Calculated properties

Sn4GePb7 (Cm) / r²SCAN / average of the 4 shortest interatomic distances from the Pb site 2.937 Å
Pb2GeSi (C2/m) / PBE / average of the 4 shortest interatomic distances from the Pb site 3.247 Å
Lu2Pb2O7 (C2/m) / PBEsol / average of the 4 shortest interatomic distances from the Pb site 2.074 Å
Pb3Si3N8 (Pm) / PBE / average of the 4 shortest interatomic distances from the Pb site 2.172 Å
PbGe3Si2N8 (Pm) / PBE / average of the 4 shortest interatomic distances from the Pb site 2.117 Å